First-principles data

Sr(ClO₄)₂·4H₂O (P1̄), conduction-band electrons | HSE06 + SOC | highest power factor over relaxation time (300 K): 3.1 ×10¹⁰ W/(m K² s) | highest power factor over relaxation time (600 K): 8.6 ×10¹⁰ W/(m K² s) | highest power factor over relaxation time (900 K): 16 ×10¹⁰ W/(m K² s)
BaMgSi (P4/nmm) | HSE06 + SOC | undoped Seebeck coefficient with scattering by density of states (300 K): 3 μV/K | undoped Seebeck coefficient with scattering by density of states (600 K): -3 μV/K | undoped Seebeck coefficient with scattering by density of states (900 K): -10 μV/K